Cl-terminated Si(110), reaction Si2H6(g) + Cl* → SiH3* + SiH3Cl(g) (exchange with a surface group; the two bonds swap partners) at a surface Si atom, lateral cell area of 1.25 nm² | rev-vdW-DF2//r²SCAN+rVV10 (remark: not checked against measurements; includes the strain of a crowded layer) | adsorption energy before reaction (negative if bound): -0.27 eV | energy change on going from the separated reactants to the separated products: -0.28 eV
H-terminated Si$_{0.5}$Ge$_{0.5}$(100)-(2×1) surface with one H per dimer atom, etch step (*Ge)2(*SiH)GeH + HF(g) → (*Ge)(*SiH)GeHF + *GeH (HF breaking the Ge-Ge back bond), A = 1.22 nm² per surface cell | HSE06-D3(BJ)//r²SCAN+rVV10 (remark: not checked against measurements; one random arrangement of the alloy) | adsorption energy before reaction (negative if bound): -0.18 eV | product energy with respect to the separated reactants: 0.49 eV
amorphous SiO2 with 4.1 OH per nm², etch step (*O)Si(OH)3 + H2O(g) → *OH + Si(OH)4(g) (H2O breaking the last Si-O back bond; once the site has reacted with 2 H2O), at the Si that starts bonded to O at 1.61, O at 1.61, O at 1.63 and O at 1.65 Å, whose 1.63 Å bond breaks, 1.45 nm² cell | rev-vdW-DF2//r²SCAN+rVV10 (remark: not checked against measurements; one patch of a glass that a learned potential made; one site of one small amorphous model; the surface is metastable, as it has a lower form) | reactant adsorption energy (negative if bound): -0.69 eV | ΣE(isolated products) − ΣE(isolated reactants): 0.88 eV | E(separated products) − E(separated reactants) at the best site found: 0.64 eV | energy of reaction from infinitely separated reactants to surface-bound products prior to desorption: -0.47 eV
hydroxylated monoclinic HfO$_{2}$($\bar{1}$11) with 2.3 terminal and 2.3 bridging OH/nm², reaction O-H* + TiCl4 → O-TiCl3* + HCl (first ligand exchange), lateral cell area of 1.31 nm² | HSE06-D3(BJ)//r²SCAN+rVV10 (remark: not checked against measurements) | adsorption energy before reaction (negative if bound): -2.11 eV | energy change on going from the separated reactants to the separated products: -2.09 eV | E$_{rxn}$ with the gaseous product still adsorbed, relative to the separated reactants: -2.48 eV | desorption energy E$_{des}$ (gaseous product): 0.40 eV
H-covered 4H-SiC(000$\bar{1}$) with one adatom bound to each topmost C, etch step (*Si)3CH + HCl(g) → (*Si)2CH2 + *SiCl (HCl breaking the C-Si back bond), 0.98 nm² slab model | HSE06-D3(BJ)//r²SCAN+rVV10 with a CCSD(T) cluster correction (remark: not checked against measurements; on the hexagonally stacked one of this polytype's two terraces) | reactant adsorption energy (negative if bound): -0.17 eV
otherwise H-covered Ge(001)-2×1, reaction SiH2I2(g) → SiH2I* + I* (dissociative adsorption) at the two atoms of one dimer (bare Ge and bare Ge), 2.56 nm² cell | HSE06-D3(BJ)//r²SCAN+rVV10 with a ωB97M-V cluster correction (remark: not checked against measurements) | adsorption energy before reaction (negative if bound): -0.84 eV | E$_{rxn}$ (product vs. separated reactants): -2.34 eV
β-Si$_{3}$N$_{4}$ (0001) surface with NH$_{2}$ and NH densities of 6.0 and 6.0 nm⁻², respectively, reaction N-H* + Sn(NMe2)4 → N-Sn(NMe2)3* + HNMe2 (first ligand exchange), lateral cell area of 1.50 nm² | HSE06-D3(BJ)//r²SCAN+rVV10 (remark: not checked against measurements) | adsorption energy before reaction (negative if bound): -0.96 eV | energy change on going from the separated reactants to the separated products: -0.78 eV | E(separated products, best site found) − E(separated reactants): -0.84 eV | E$_{rxn}$ with the gaseous product still adsorbed, relative to the separated reactants: -0.28 eV